Computed values

Within LDA, Mg₂Al₅ (C2/m, monoclinic) is found to have a mean distance between the magnesium site and the 10 closest atoms of 2.943 Å.